Calculations on Pb2Sn2CdTe5 in P3m1 with SevenNet-l3i5 (machine-learned potential) (remark: without LO-TO splitting) yield a maximum zone-center phonon frequency (no LO-TO splitting) of 152 cm^-1.